r²SCAN+rVV10 predicts that Ba2LaYSe4 (P2/m, no. 10) has a Vzz(La) of 2.92 ×10²¹ V/m², a La-site field-gradient asymmetry parameter of 0.42, a La quadrupolar coupling magnitude of 14.6 MHz, a highest ν_NQR(La) of 3.06 MHz, a Vzz(Y) of 0.91 ×10²¹ V/m² and an Y-site field-gradient asymmetry parameter of 0.47.
r²SCAN predicts that Y2Pd2Si (C2/c, no. 15) has a Vzz(Y) of -4.41 ×10²¹ V/m², an Y-site field-gradient asymmetry parameter of 0.59, a Vzz(Pd) of 16.4 ×10²¹ V/m², a Pd-site field-gradient asymmetry parameter of 0.29, a Pd quadrupolar coupling magnitude of 262 MHz and a highest ν_NQR(Pd) of 77.3 MHz.
r²SCAN gives YTa2Fe9 (R-3m, no. 166) a Vzz(Y) of 3.99 ×10²¹ V/m², an Y-site field-gradient asymmetry parameter of 0.00, a Vzz(Ta) of 4.58 ×10²¹ V/m², a Ta-site field-gradient asymmetry parameter of 0.00, a Ta quadrupolar coupling magnitude of 351 MHz and a highest ν_NQR(Ta) of 75.2 MHz.
r²SCAN gives Y2CoRhB2N2 (P-4m2, no. 115) a Vzz(Rh) of 11.8 ×10²¹ V/m², a Rh-site field-gradient asymmetry parameter of 0.00, a Vzz(B) of -0.90 ×10²¹ V/m², a B-site field-gradient asymmetry parameter of 0.15, a B quadrupolar coupling magnitude of 0.884 MHz and a highest ν_NQR(B) of 0.444 MHz.
r²SCAN predicts that Ba3TeO6 (P21/c, no. 14) has a Vzz(Te) of -0.81 ×10²¹ V/m² and a Te-site field-gradient asymmetry parameter of 0.90.
r²SCAN+U+rVV10 predicts that Rb3LiMn2Br8 (P-3m1, no. 164) has a Vzz(Li) of -0.011 ×10²¹ V/m², a Li-site field-gradient asymmetry parameter of 0.01, a Li quadrupolar coupling magnitude of 0.011 MHz, a highest ν_NQR(Li) of 0.005 MHz, a Vzz(Mn) of -3.32 ×10²¹ V/m² and a Mn-site field-gradient asymmetry parameter of 0.00.
r²SCAN gives Cs4Mg2PbSn (Amm2, no. 38) a Vzz(Mg) of -3.87 ×10²¹ V/m², a Mg-site field-gradient asymmetry parameter of 0.16, a Mg quadrupolar coupling magnitude of 18.6 MHz, a highest ν_NQR(Mg) of 5.55 MHz, a Vzz(Pb) of 10.8 ×10²¹ V/m² and a Pb-site field-gradient asymmetry parameter of 0.44.
r²SCAN predicts that Ti2Nb6Pt (C2/m, no. 12) has a Vzz(Ti) of 2.06 ×10²¹ V/m², a Ti-site field-gradient asymmetry parameter of 0.34, a Ti quadrupolar coupling magnitude of 12.3 MHz and a highest ν_NQR(Ti) of 2.61 MHz.
r²SCAN predicts that Ta2NiPd6 (P42/mnm) has a Vzz(Ta) of 2.48 ×10²¹ V/m², a Ta-site field-gradient asymmetry parameter of 0.23, a Ta quadrupolar coupling magnitude of 190 MHz, a highest ν_NQR(Ta) of 40.6 MHz, a Vzz(Ni) of -6.03 ×10²¹ V/m² and a Ni-site field-gradient asymmetry parameter of 0.23.
r²SCAN predicts that K3ErSi3O8(OH)2 (Pnma, no. 62) has a Vzz(H) of 2.63 ×10²¹ V/m², a H-site field-gradient asymmetry parameter of 0.07, a H quadrupolar coupling magnitude of 0.182 MHz and a highest ν_NQR(H) of 0.139 MHz.
r²SCAN predicts that Hf2Cu3 (I4/mmm) has a Vzz(Hf) of 4.47 ×10²¹ V/m², a Hf-site field-gradient asymmetry parameter of 0.00, a Hf quadrupolar coupling magnitude of 364 MHz and a highest ν_NQR(Hf) of 78.1 MHz.
r²SCAN+rVV10 predicts that C14H15NO3 (P21, no. 4) has a Vzz(N) of -9.57 ×10²¹ V/m², a N-site field-gradient asymmetry parameter of 0.13, a N quadrupolar coupling magnitude of 4.73 MHz and a highest ν_NQR(N) of 3.70 MHz.
r²SCAN predicts that HfTaZn4 (F-43m, no. 216) has a Vzz(Hf) of -4.34 ×10²¹ V/m², a Hf-site field-gradient asymmetry parameter of 0.00, a Hf quadrupolar coupling magnitude of 354 MHz, a highest ν_NQR(Hf) of 75.8 MHz, a Vzz(Ta) of -5.38 ×10²¹ V/m² and a Ta-site field-gradient asymmetry parameter of 0.00.
r²SCAN+U predicts that Ba3MgU2O9 (P-3m1, no. 164) has a Vzz(Mg) of 0.016 ×10²¹ V/m², a Mg-site field-gradient asymmetry parameter of 0.00, a Mg quadrupolar coupling magnitude of 0.078 MHz and a highest ν_NQR(Mg) of 0.024 MHz.
r²SCAN predicts that La3V2N6 (I4/mmm, no. 139) has a Vzz(V) of 5.10 ×10²¹ V/m², a V-site field-gradient asymmetry parameter of 0.00, a V quadrupolar coupling magnitude of 6.42 MHz and a highest ν_NQR(V) of 1.37 MHz.
r²SCAN+rVV10 predicts that Ba3SbAs (P21/c, no. 14) has a Vzz(Sb) of -3.44 ×10²¹ V/m², a Sb-site field-gradient asymmetry parameter of 0.64, a Sb quadrupolar coupling magnitude of 45.1 MHz, a highest ν_NQR(Sb) of 12.7 MHz, a Vzz(As) of 4.91 ×10²¹ V/m² and an As-site field-gradient asymmetry parameter of 0.69.
r²SCAN gives TlMnCrSe3 (P21/m, no. 11) a Vzz(Cr) of -0.61 ×10²¹ V/m², a Cr-site field-gradient asymmetry parameter of 0.56, a Cr quadrupolar coupling magnitude of 2.22 MHz and a highest ν_NQR(Cr) of 1.16 MHz.
r²SCAN+rVV10 gives Ag2Pb3Br8 (C2/m) a Vzz(Ag) of 10.2 ×10²¹ V/m² and an Ag-site field-gradient asymmetry parameter of 0.05.
r²SCAN predicts that CuReO3F2 (P21/m, no. 11) has a Vzz(Cu) of -4.42 ×10²¹ V/m², a Cu-site field-gradient asymmetry parameter of 0.18, a Cu quadrupolar coupling magnitude of 23.5 MHz, a highest ν_NQR(Cu) of 11.8 MHz, a Vzz(Re) of 14.5 ×10²¹ V/m² and a Re-site field-gradient asymmetry parameter of 0.59.
r²SCAN gives BaSr2TeO6 (P21/c, no. 14) a Vzz(Ba) of -13.8 ×10²¹ V/m², a Ba-site field-gradient asymmetry parameter of 0.35, a Ba quadrupolar coupling magnitude of 78.5 MHz, a highest ν_NQR(Ba) of 40.0 MHz, a Vzz(Sr) of -6.42 ×10²¹ V/m² and a Sr-site field-gradient asymmetry parameter of 0.89.
r²SCAN gives Nb4CS5 (C2/m, no. 12) a Vzz(C) of -0.85 ×10²¹ V/m² and a C-site field-gradient asymmetry parameter of 0.75.
r²SCAN gives La6Ir3Sb (P21/m) a Vzz(Sb) of 5.33 ×10²¹ V/m², a Sb-site field-gradient asymmetry parameter of 0.50, a Sb quadrupolar coupling magnitude of 69.9 MHz and a highest ν_NQR(Sb) of 20.1 MHz.
r²SCAN+rVV10 predicts that CaSb2O4 (C2/m, no. 12) has a Vzz(Ca) of 3.23 ×10²¹ V/m², a Ca-site field-gradient asymmetry parameter of 0.50, a Ca quadrupolar coupling magnitude of 3.18 MHz and a highest ν_NQR(Ca) of 0.664 MHz.
r²SCAN predicts that Sr2Rh2Cu (Immm, no. 71) has a Vzz(Cu) of -4.06 ×10²¹ V/m², a Cu-site field-gradient asymmetry parameter of 0.96, a Cu quadrupolar coupling magnitude of 21.6 MHz and a highest ν_NQR(Cu) of 12.3 MHz.
r²SCAN gives YZrCu (P4/nmm, no. 129) a Vzz(Cu) of 4.70 ×10²¹ V/m², a Cu-site field-gradient asymmetry parameter of 0.00, a Cu quadrupolar coupling magnitude of 25.0 MHz and a highest ν_NQR(Cu) of 12.5 MHz.
r²SCAN+rVV10 gives GeTe3 (Pmm2, no. 25) a Vzz(Ge) of 2.47 ×10²¹ V/m², a Ge-site field-gradient asymmetry parameter of 0.74, a Ge quadrupolar coupling magnitude of 11.7 MHz and a highest ν_NQR(Ge) of 1.86 MHz.
r²SCAN predicts that YIrSn (Pnma, no. 62) has a Vzz(Y) of 3.16 ×10²¹ V/m², an Y-site field-gradient asymmetry parameter of 0.18, a Vzz(Sn) of 13.9 ×10²¹ V/m² and a Sn-site field-gradient asymmetry parameter of 0.34.
r²SCAN predicts that Mg8Rh2Ga (C2/m, no. 12) has a Vzz(Rh) of 1.67 ×10²¹ V/m², a Rh-site field-gradient asymmetry parameter of 0.20, a Vzz(Ga) of 6.70 ×10²¹ V/m², a Ga-site field-gradient asymmetry parameter of 0.64, a Ga quadrupolar coupling magnitude of 27.7 MHz and a highest ν_NQR(Ga) of 14.8 MHz.
r²SCAN gives La2Ag3ZnAl4 (P-4m2, no. 115) a Vzz(La) of 6.22 ×10²¹ V/m², a La-site field-gradient asymmetry parameter of 0.27, a La quadrupolar coupling magnitude of 31.0 MHz, a highest ν_NQR(La) of 6.60 MHz, a Vzz(Zn) of -3.46 ×10²¹ V/m² and a Zn-site field-gradient asymmetry parameter of 0.00.
r²SCAN+rVV10 gives La4SiSbN (Cmcm) a Vzz(Si) of -1.50 ×10²¹ V/m², a Si-site field-gradient asymmetry parameter of 0.62, a Vzz(Sb) of 5.15 ×10²¹ V/m², a Sb-site field-gradient asymmetry parameter of 0.48, a Sb quadrupolar coupling magnitude of 67.6 MHz and a highest ν_NQR(Sb) of 19.5 MHz.
r²SCAN gives Ca3CdS4 (P4/mmm) a Vzz(Cd) of -2.56 ×10²¹ V/m² and a Cd-site field-gradient asymmetry parameter of 0.00.
r²SCAN predicts that V5Mo (C2/m, no. 12) has a Vzz(Mo) of -4.13 ×10²¹ V/m², a Mo-site field-gradient asymmetry parameter of 0.11, a Mo quadrupolar coupling magnitude of 2.20 MHz and a highest ν_NQR(Mo) of 0.657 MHz.